At the HSE06, as a correction to r2SCAN+rVV10 level, a (110)-oriented Cu₂ZnGeTeS₃ surface in No. 8 (against: water) (remark: from the mean of two unlike faces) shows an ionization energy (HSE06) of 5.29 eV and a HSE06 electron affinity of 4.12 eV.
At the DFT (r2SCAN) level, ZnGe₃Nb₂O₉ in No. 8 shows a theoretical density of 5.06 g cm⁻³, an energy relative to the most stable decomposition products of 143 meV atom⁻¹ and a cohesive energy of 5.40 eV atom⁻¹.
At the DFT (r2SCAN) level, a (211)-oriented YPt₂Si surface in No. 62 shows a surface formation energy of 1.42 J m⁻².
At the DFT (r2SCAN) level, YNiIn in P-62m shows a theoretical density of 7.26 g cm⁻³, an energy relative to the most stable decomposition products of 3 meV atom⁻¹, a cohesive energy of 4.27 eV atom⁻¹ and a DOS(EF) of 0.89 per eV per atom.